Calculations on SnLa4Te3 [I4/mmm] with r2SCAN+rVV10 yield an Im ε_inter at ħω = 3 eV of 5.6 and an Im ε_inter at ħω = 5 eV of 8.0. Calculations on Sc3Ir [Immm] with r2SCAN yield an Im ε_inter at ħω = 3 eV of 11 and an Im ε_inter at ħω = 5 eV of 9.1.